{"formula": "HfVCd", "sg": "I4mm", "xc": "r²SCAN", "remark": "doubtful: it includes the strain energy of another functional's geometry", "ΔEf [eV per atom]": 0.18}
{"formula": "Cd₂TiSnO₆", "sg": "No. 146", "case": "+2% biaxial strain in the (0001) plane", "xc": "GGA-PBEsol", "mean biaxial stress (tension positive) [GPa]": 5.967}
{"formula": "Ca₃AsBr₃", "sg": "No. 221", "xc": "PET-MAD-S 1.6 (machine-learned potential)", "shear modulus (VRH average) [GPa]": 24.90, "isotropic Young's modulus in the Voigt–Reuss–Hill (VRH) scheme [GPa]": 60.63, "second-order elastic constant C11 [GPa]": 86.48, "second-order elastic constant C12 [GPa]": 10.42, "second-order elastic constant C44 [GPa]": 18.63, "Poisson's ratio (Voigt–Reuss–Hill average)": 0.217}
{"formula": "rock-salt SrTe", "case": "-1.5% biaxial strain in the (001) plane", "xc": "SCAN", "reciprocal of the direction-averaged inverse hole effective mass [m_e]": 0.371, "E(ε) − E(0) [meV atom⁻¹]": 5.362, "mean biaxial stress (tension positive) [GPa]": -1.551}
{"formula": "zinc-blende InP", "sg": "F-43m", "case": "+1% biaxial strain in the (001) plane", "lab value": "unstrained InP (zincblende, F-43m): band gap = 1.34 eV (300 K, direct)", "xc": "GGA-PBEsol", "theoretical Eg^dir [eV]": 0.478}
{"formula": "Mn₆In₂CN", "sg": "No. 123", "xc": "GGA-PBE", "theoretical electronic band gap [eV]": 0.00}
{"formula": "Hf₂VCN₂", "sg": "No. 156", "case": "on the lattice of Hf2ZrCN2", "xc": "GGA-PBE", "product of resistivity and electron mean free path along the c direction [10⁻¹⁶ Ω m²]": 64.85}
{"formula": "Pd2GeSi", "sg": "P4/mmm", "case": "on the lattice of Ni2GeSi", "xc": "WC", "D(E) averaged from about 0.2 eV below to about 0.2 eV above EF [states/eV per atom]": 0.387, "Fermi velocity averaged over the Fermi surface [10⁵ m/s]": 7.216}